Calculated properties

## monoclinic hafnium dioxide, lutetium at the hafnium position next to tantalum at the hafnium position, charge -1, spin 1/2, about C1 symmetry, nucleus: Hf with 7 O at 2.04 to 2.24 Å, 3.41 Å from the atom with the most spin
PBEsol on HSE06 geometries results
remark: hardly checked against measurements for such a metal; the isotropic part lacks core polarization
isotropic ¹⁷⁷Hf hyperfine coupling a: 24.8 MHz
axial ¹⁷⁷Hf hyperfine coupling b (A∥ = a + 2b): -0.46 MHz

## α-cristobalite SiO2(101) surface with 4.9 NH2 groups per nm², etch step (*O)2SiF2 + HF(g) + NH3(g) → (*O)SiF3 + *OH + NH3(g) (HF breaking the Si-O back bond, with NH3 as the proton's relay; once the site has reacted with 1 HF), computational cell spanning 1.63 nm² in the surface plane
r2SCAN+rVV10 results
remark: the surface is metastable, as it has a lower form
highest occupied level of the slab (before the step, relative to vacuum): -6.10 eV
lowest unoccupied level of the slab (before the step, relative to vacuum): -0.73 eV